CdZnO2 (space group Pmmn) by r2SCAN (remark: doubtful: it includes the strain energy of another functional's geometry) -> formation energy -1.37 eV/atom
rhombohedral Cs3MoO3F3 (space group R3, No. 146) by HSE06 -> volume 22.0 Å³/atom
PtCuF4 (space group Immm) by r2SCAN-L -> net magnetic moment 0.09 μB/atom
tetragonal LiCa2CuO4 (space group P4/mmm, No. 123) by PBEsol -> shear modulus (Hill average) 62.46 GPa, Young's modulus (Hill average) 158.4 GPa, elastic constant C11 304.7 GPa, elastic constant C12 58.19 GPa, elastic constant C13 28.18 GPa, elastic constant C33 209.1 GPa